formula	symmetry	system	theory	computed band gap [eV]
SnPb₄Se₃Te₂(112̄0) slab	R3m	8.9 Å film	HSEsol	1.43
AlY₃N₄	R3̄m	-	r2SCAN	0.78